First-principles data

BeGe4O9 (P21/m) was studied in DFT-r2SCAN, where its total magnetic moment per atom equals 0.00 Bohr magnetons per atom.